- TlSbF6 (space group R-3): MS2 CBM effective mass 0.89 mₑ